Computed values

Al3 As3 Ga2 Sb2 (Cm) | BLYP (remark: doubtful: it includes the strain energy of another functional's geometry) | alloy formation enthalpy from the Cm parent compounds Al5Sb2As3 and Ga5Sb2As3: -10.45 meV atom⁻¹